First-principles data

Within PBEsol, matlockite-type BaFBr (P4/nmm) is found to have an electron effective mass of 0.50 mₑ.

Within MS2, NaLiAs2Se4 (Cm) (1 + 1 superlattice) (remark: doubtful) is found to have an electron effective mass of 0.14 mₑ.

InGaAl4P2As4 (Pmm2) (2 + 2 superlattice) was studied in PBE, where its electron effective mass equals 0.11 mₑ.

Within r2SCAN, Si2N2O (Cmc21) is found to have an electron effective mass of 0.46 mₑ.

Hf2GeSiO8 (I-4) was studied in PBEsol, where its electron effective mass equals 1.21 mₑ.

Within PBE, HgAl2S4 (I-4) is found to have an electron effective mass of 0.26 mₑ.

Within r2SCAN, ZrSnS3Te (P1) (superlattice period 3 + 3) is found to have an electron effective mass of 1.33 mₑ.

Within LDA, Na2BiSbS3Te (Cm) (superlattice period 3 + 3) is found to have an electron effective mass of 0.20 mₑ.

Within r2SCAN, Zn4TeSSe2 (P3m1) (superlattice period 2 + 2) is found to have an electron effective mass of 0.15 mₑ.

Within MS2, Cs2Sn2IBr4Cl (P4/mmm) (superlattice period 2 + 2) is found to have an electron effective mass of 0.14 mₑ.

Within PBEsol, Al4SbAs3 (P3m1) is found to have an electron effective mass of 0.14 mₑ.

Within PBEsol, Al2B2N2AsP (P3m1) (superlattice period 1 + 1) is found to have an electron effective mass of 0.27 mₑ.